Calculated properties

formula & symmetry & system & theory & remark & result \\
\hline
bare (-111) surface of monoclinic HfO$_{2}$ & - & surface O atom (bonded to 3 Hf, and to Zr of the adsorbate; 0.9 Å below the adsorbate-free surface's top heavy atom) beside the adsorbed product of the step ZrCl4 → ZrCl3* + Cl*, adsorbate coverage of 0.76 per nm² & r2SCAN ΔSCF on r2SCAN+rVV10 geometries & its lab check passed, but had no case like this; the product may have lower forms & O 1s BE (vs. E$_{vac}$ of the adsorbate-free surface, one-point calibration to experiment) 535.77 eV; XPS chemical shift of O 1s from the substrate component 0.29 eV; initial-state component of the O 1s binding energy shift with respect to the substrate line 0.26 eV; final-state contribution to the O 1s core-level shift relative to the substrate peak 0.03 eV \\
α-aluminium oxide & - & interstitial Fe, q = +3, S = 1/2, no electron-phonon scattering, defect density 1e20 cm⁻³, orientational average & r2SCAN + T-matrix and Boltzmann transport & this method missed its lab check on dopants that give free carriers; the defect's scattering is probably a little low; leaves out scattering by the defect's spin or reorientation & k$_{L}$ (T = 300 K, boundary scattering length 20 nm) 10.0 W/(m K); k$_{L}$ (T = 300 K, boundary scattering length 100 nm) 15.7 W/(m K); k$_{L}$ (T = 300 K, boundary scattering length 1000 nm) 23.3 W/(m K) \\
α-cristobalite SiO$_{2}$(101) surface with 4.9 single silanol groups per nm² & - & band of the O-H stretch of OH bonded to Hf (the 2nd highest in wavenumber of 3 such; one mode per cell) at the reacting site before the step Hf-O-H* + SiMe3(NMe2) → Hf-O-SiMe3* + HNMe2 (earlier: HfCl4 binds at O-H and loses Cl as HCl, then H2O replaces the grafted group's Cl with OH, releasing HCl (three times)), 1.6 nm² surface cell & rev-vdW-DF2 & - & mean length of the bonds involved in the stretch 0.969 angstrom \\
clean GaAs(110) surface & - & C atom (bonded to 3 H and C; one of 4 alike) of intact adsorbed Si(OEt)4, adsorbate coverage of 0.74 per nm² & PBEsol ΔSCF on r2SCAN+rVV10 geometries & its lab check passed, but had no case like this & C 1s BE (vs. E$_{vac}$ of the adsorbate-free surface, one-point calibration to experiment) 290.35 eV \\
clean β-Si$_{3}$N$_{4}$(0001) slab & - & N atom (bonded to 2 C and Hf) of intact adsorbed HfCp(NMe2)3, adsorbate coverage of 0.67 per nm² & PBEsol ΔSCF on r2SCAN+rVV10 geometries & not checked against measurements; the surface is metastable, as it has a lower form; partly dissociated, with a bond stretched by over 18%; at best metastable, as a reacted form is lower & nitrogen 1s core-electron binding-energy shift relative to N bonded to 2 C and Hf in gaseous HfCp(NMe2)3, averaged over 3 such atoms 0.36 eV \\
4H-carborundum & - & Ti-O pair ($\mathrm{Ti_{Si}}$–$\mathrm{O_{i}}$), 4H polytype, charge +1, spin 1/2, on the quasi-cubic site of Si, about Cs symmetry, nucleus: Si with 4 C at 1.87 to 1.91 Å, 4.75 Å from the atom with the most spin & PBEsol on HSE06 geometries & - & site spin magnetisation (Voronoi-cell integration) 0.017 electrons \\
cubic ZnS (F-43m) doped with Al on 6.25% of the Zn sites (1.6×10²¹ cm⁻³) & - & non-SOC calculation, ordered array of neutral impurities, host at its undoped r2SCAN lattice constants & LAK on r2SCAN geometries & not checked against measurements & number of conduction electrons per impurity atom 1 \\
tetragonal ordered AlSb$_{0.5}$As$_{0.5}$ & P-4m2, tetragonal & I on the Sb site, ordered structure, atoms exchanged with the bulk elements & rev-vdW-DF2 with HSE06 band edges & not checked against measurements & midgap formation energy 0.93 eV; favoured charge state with the Fermi energy at the middle of the band gap 2 e \\
amorphous In-Ga oxide (In:Ga = 1:5) & - & Ga atom (neighbours O at 1.80, 1.81, 2.03 and 2.03 Å; nearest metal Ga at 2.76 Å; 2.16 Å from the defect) at an O vacancy (charge +2; the missing O was bonded to 3 Ga; nearest metals Ga at 2.2 Å, Ga at 2.3 Å, Ga at 2.3 Å, Ga at 3.4 Å and In at 3.4 Å) & HSE06 on r2SCAN geometries & such values missed their lab check; a learned potential made the glass & gallium-71 quadrupolar coupling C_Q -47.2 MHz; η$_{Q}$ 0.54 \\
amorphous oxide of Ga and Zn in the atomic ratio 1:1 & - & Ga atom (bonded to 4 O; 3.72 Å from the defect) at interstitial H (charge -1; as H on metal; nearest metals Zn at 1.7 Å, Ga at 1.8 Å, Zn at 3.1 Å, Zn at 3.2 Å and Ga at 3.2 Å) & r²SCAN & such values missed their lab check; a learned potential made the glass; usually not the lowest form at this charge & gallium-71 quadrupolar coupling C_Q 27.1 MHz; η$_{Q}$ 0.22 \\
reaction Ru(C6H6)(chd)* → Ru(chd)* + C6H6* on Al-terminated RuAl(100) precovered with 4.3 C2H5 per nm² & - & 1.61 nm² cell, chd: 1,3-cyclohexadiene & optB88-vdW//rev-vdW-DF2 & the same calculation in rev-vdW-DF2 missed its lab check on clean surfaces' barriers; the barrier may be too high, as the path starts above the reactants' lowest state; the saddle has no imaginary mode on a rigid slab & E$_{a}$ from the adsorbed reactant 1.84 eV; saddle-point energy with respect to the gaseous reactant 1.10 eV \\
reaction chd* → cyclo[CH$_{2}$CHCHCHCHCH]* + H* on Mo(110) precovered with 2.7 CH$_{2}$CHCH$_{2}$ per nm² & - & 1.12 nm² cell, chd: 1,3-cyclohexadiene & harmonic transition-state theory on r2SCAN+rVV10//rev-vdW-DF2 & the same calculation in rev-vdW-DF2 missed its lab check on clean surfaces' barriers; the layer rearranges into a higher form than its reference, and a lower one may exist; any barrier to entering the layer is left out; may be too fast, as any rise to the separated fragments isn't counted & log10 of the probability of reaction per impinging gas molecule at 300 °C, provided the layer does not block it 0.0 \\
(111) face of silicon with every top atom singly terminated by hydrogen and a subsequent HF loading of 1.7 nm⁻² & - & recoil ejection of Si from the surface, kick along the outward normal to the Si atom and not to its ligands, which has 1 Si-Si, 2 Si-F and 1 Si-H bonds to the surface or its ligands and lies 0.65 Å below the highest atom, 1.15 nm² cell at 0 K & HSE06 on r2SCAN geometries & the same calculation in r2SCAN missed its lab check on differences between elements' cohesive energies & energy cost of removing a neutral silicon atom with all atomic positions fixed 15.53 eV \\
C on O's site with added H near the interface of amorphous SiO2 on amorphous InGaZnO4 & - & 6.4 Å into the amorphous InGaZnO4 from interface 2 & TASK & one site in one model; a metastable level in HSE06; the glass itself may hold the carrier; includes a wider rearrangement of the stack; an unsure charge correction; its depth differs with its charge; the same calculation in HSE06 missed its lab check & ε(+4/+3) − E$_{VBM}$, a-InGaZnO$_{4}$ 0.67 eV \\
Cr at the Σ11 (113)[1-10] symmetric tilt grain boundary in fcc Rh & - & most stable site, one solute atom per 0.84 nm² & r²SCAN & - & smallest Cr-Rh spacing around the Cr solute 2.48 angstrom; Bader charge of solute Cr 1.01 e; magnetic moment of the Cr solute (Hirshfeld) 2.49 Bohr magnetons; Voronoi polyhedral volume of the Cr solute atom 13.7 Å³ \\
SiH$_{3}$ adsorbate on RhSi(011) in the MnP structure type (axis setting b < a < c), Si-terminated and precovered with 10.1 F atoms per nm² & - & supercell area of 1.58 nm² & rev-vdW-DF2 & this method missed its lab check on clean surfaces; the surface itself rearranges; the layer rearranges into a lower form than its reference; the layer has a lower arrangement that the search missed; may include a further rebuilding of the surface & formation energy w.r.t. SiH$_{4}$(g) + H$_{2}$(g) -1.34 eV \\
cubic yttrium(III) oxide & - & Al-Si pair ($\mathrm{Al_{Y}}$–$\mathrm{Si_{Y}}$), energetically preferred configuration in each charge state & HSE06 & its two charges lie on unlike sites or axes; not checked against measurements & transition level (+/−) above E$_{v}$ 4.82 eV; linear pressure coefficient of ε(+1/-1) − E$_{VBM}$ 54 meV/GPa; rate of change with pressure of E$_{C}$ − E$_{T}$ for the (+1/-1) level -25 meV/GPa \\
amorphous In-Zn oxide (In:Zn = 1:5) & - & Zn atom (bonded to 5 O; 3.86 Å from the defect) at an O vacancy holding one H (charge +1; as H on metal; the missing O was bonded to 4 Zn; nearest metals Zn at 1.9 Å, Zn at 2.0 Å, Zn at 2.1 Å, Zn at 2.1 Å and Zn at 3.5 Å) & r²SCAN & not checked against measurements; a learned potential made the glass; without the cell's charged background, about 0.2 eV higher per unit of positive charge; with the core hole its sign may differ & Zn 1s BE shift (initial state only) vs. mean Zn BE of the defect-free film -0.65 eV; initial-state zinc 1s core-electron binding energy minus that of the same atom without the defect -0.14 eV \\
aluminium nitride & - & Ca-vacancy pair ($\mathrm{Ca_{Al}}$–$\mathrm{V_{N}}$), charge -1, spin 1/2, about C1 symmetry, nucleus: Ca with 4 N at 2.20 to 2.95 Å, part of the defect, 2.94 Å from the atom with the most spin & HSE06 & the isotropic part lacks core polarization & ⁴³Ca principal hyperfine constant A$_{1}$ (smallest in magnitude) -0.09 MHz; Ca-43 hyperfine principal value with the intermediate modulus 1.65 MHz; principal ⁴³Ca hyperfine coupling largest in magnitude -8.63 MHz \\
8-formula-unit BaZrO$_{3}$ perovskite supercell with 4 Hf substituted for Zr & - & single SQS realization in space group P42/mmc, no external stress, a ≤ b ≤ c in the pseudocubic frame & PBEsol on r2SCAN+rVV10 geometries & not checked against measurements & average a-axis dynamical effective charge of hafnium 5.93 e; mean Hf BEC along b 5.93 e; mean hafnium Born dynamical charge along c 5.93 e; average a-axis dynamical effective charge of oxygen -2.91 e; mean O BEC along b -2.91 e; mean oxygen Born dynamical charge along c -2.91 e \\
Sn on Ga's site with added F near the interface of amorphous HfO2 on amorphous InGaZnO4 & - & 6.2 Å into the amorphous InGaZnO4 from interface 1 & HISS & one site in one model; not checked against measurements & DFT reaction energy of passivation against F$_{2}$ molecules, E$_{F}$ at mid-gap in amorphous InGaZnO$_{4}$ (negative values exothermic) -1.51 eV; defect passivation energy using HF precursor, 1/2 H$_{2}$ released, mid-gap Fermi level of amorphous InGaZnO$_{4}$ (negative = energy released) 1.53 eV \\
unmodified iridium (111) & - & ordered monolayer of the phosphonic acid C11H23O3P (R-PO(OH)2 → RPO3H* + ½ H2, R = undec-10-enyl), surface density 3.93 molecules per nm², 1 in each cell & optB88-vdW on rev-vdW-DF2 geometries & not checked against measurements; a thicker slab probably binds a little more strongly & energy change per molecule on reaction of the gas with the uncoated surface (negative if energy is released) -2.53 eV \\
an N vacancy with added O near the interface of SiO2 on the polar faces of GaN & - & 5.9 Å into the GaN from interface 2, the N face, (000-1), of GaN against SiO2 & HISS & one site in one model; not checked against measurements & E$_{bind}$ of O (isolated-atom reference, positive = stable against loss of the atom), same charge +1 with and without the atom 8.14 eV; O binding energy relative to the gas-phase atom (positive when bound, E$_{F}$ midway between the VBM and CBM of GaN) 8.14 eV; binding energy relative to an isolated O atom with the Fermi level at the conduction band minimum of GaN (positive = bound) 7.16 eV \\
gas-phase reaction CH3CH2NH2 → CH2NH2 + CH3 & - & - & a collision-limit estimate on ωB97M-V//PBE0-D3(BJ) with Lindemann falloff & not checked against measurements & decadic logarithm of the maximum rate coefficient in s⁻¹ at 300 °C in 100 Pa of N$_{2}$ -12.7 \\
surface formed when 4.7 Br atoms per nm² are added to clean Ge(100) with p(2×2) dimer buckling & - & recoil ejection of Br from the surface, PKA: outermost Br with 1 Br–Ge bond to the surface, E$_{PKA}$ = 3.774 eV, direction: outward normal, cell: 1.28 nm², temperature: 0 K, one trajectory & r2SCAN molecular dynamics & - & bromine height increase Δh at 17.5 fs 0.51 angstrom; bromine height increase Δh at 39.27 fs 1.04 angstrom; bromine height increase Δh at 66.81 fs 1.56 angstrom; bromine height increase Δh at 101.7 fs 2.08 angstrom; bromine height increase Δh at 137.7 fs 2.52 angstrom \\
amorphous oxide of In and Ga in the atomic ratio 1:2 & - & Ga atom (bonded to 5 O; to 4 O without the defect; 3.46 Å from the defect) at interstitial H (charge +1; as a hydroxyl; nearest metals Ga at 2.3 Å, Ga at 2.7 Å, In at 2.7 Å, Ga at 2.8 Å and Ga at 2.9 Å) & r²SCAN & such values missed their lab check; a learned potential made the glass; includes a lasting rearrangement of the glass & gallium-71 quadrupolar coupling C_Q -11.7 MHz; η$_{Q}$ 0.68 \\
homogeneous gas-phase protolytic reaction between SiH$_{2}$ClF and HF producing SiH$_{2}$F$_{2}$ and HCl & - & - & CCSD(T)//ωB97X-D3(BJ) & - & heat of reaction ΔH at 298 K -52.8 kJ mol⁻¹ \\
cubic cobalt disilicide & Fm-3m, cubic & random distribution of Ag on the Co sublattice, Co-site fraction 17%, overall site fraction 5.8/100 & r2SCAN on PBEsol geometries & - & approximate Co share of the projected DOS at the Fermi level 67 %; approximate Si share of the projected DOS at the Fermi level 26 %; approximate Ag share of the projected DOS at the Fermi level 7 % \\
rhombohedral lanthanum aluminum oxide & R-3c, rhombohedral & H-H pair ($\mathrm{H_{i}}$–$\mathrm{H_{i}}$), charge +2, Ci symmetry, local vibrational mode: the 4th highest of 5, shared by the defect's H and H & r²SCAN & - & fraction of the mode's kinetic energy on the other of the two defect H atoms 0.50; KE(H)/KE(mode) for one of the defect's two H atoms 0.48; vibration angle from the c-axis for the other defect H atom 57 degrees \\
single F atom inserted into amorphous Al$_{60}$Ti$_{40}$ & - & mean across supercells & r²SCAN & not checked against measurements; the chain of hops may not join up in DFT; a learned potential made the glass & ZPE correction to the permeation activation energy, relative to gaseous F$_{2}$ 0.00 eV; zero-point vibrational energy correction to the activation energy of diffusion -0.03 eV \\
cubic copper & Fm-3m, cubic & brittle cleavage along a (111) sheet of Sn solutes occupying Cu lattice sites, Sn areal density 6.03 nm⁻², i.e. 1 per 3 in-plane primitive cells, uncharged cell, interlayer spacing 2.06 Å at the cut & RPBE on rescaled r2SCAN geometries & the same calculation in r2SCAN missed its lab check & change in relaxed work of separation per Sn atom (bulk-to-surface segregation energy, negative if embrittling) -1.18 eV; change in relaxed work of separation ΔW$_{sep}$/W$_{sep}$,0 relative to the pure crystal -48.3 % \\
amorphous InGaZnO4 (cooled at 3 K/ps) & - & In atom (neighbours O at 2.05, 2.08, 2.09, 2.26 and 2.45 Å; nearest metal Zn at 2.92 Å; 6.3 Å from the defect) at an O vacancy holding one H (charge 0; as H on metal; the missing O was bonded to 2 In and 1 Ga; nearest metals Ga at 1.7 Å, In at 2.0 Å, In at 2.4 Å, Ga at 3.3 Å and Zn at 3.4 Å) & LAK on r2SCAN geometries & a learned potential made the glass; it may ionize in a larger cell; this form is never the stable one in HSE06 & integrated s spin density within the atom's PAW sphere 0.008 electrons; spin-up minus spin-down p occupancy of the atom's PAW sphere 0.004 electrons; d contribution to the atomic spin moment inside the PAW sphere 0.001 electrons \\